[DFT (PBE)] GaAlPSb (R3m), (11-20) surface, 4.1 Å film: electron affinity = 4.06 eV
[HSE06@PBE] BiSbTe3 (R3m), sheet, 3 layers (remark: doubtful): electron affinity = 4.30 eV